crystal & symmetry & method & m$_{e}$* [m_0] \\
\hline
stannite Cu2HgGeTe4 & I-42m & hybrid DFT (HSE06) & 0.05 \\